DFT results

| crystal | space group | system | method | substitution energy [eV] |
|---|---|---|---|---|
| HfTi5N4 | #2 | C replacing N (next to 1 Hf and 5 Ti), 1/12 substitution | r2SCAN | 1.62 |